Computed values

Calculations on CH3CH2OH adsorbed on Ru(0001) precovered with 1.3 dmbd per nm² (1.59 nm² cell, dmbd: 2,3-dimethylbutadiene) with optB88-vdW//rev-vdW-DF2 (remark: the same calculation in rev-vdW-DF2 missed its lab check on clean surfaces) yield an adsorption energy (negative values indicate binding) of -0.81 eV.